Simulation summary

a free-standing (101) film of 6 cation layers cut from rutile (P42/mnm) TiO2, 2×1 cell, with 3 H2O taken up on each face per 50 Å² cell; r2SCAN on r2SCAN+rVV10 geometries (remark: not checked against measurements; sensitive to the arrangement of H); magnitude of the difference between its faces' vacuum levels 0.08 eV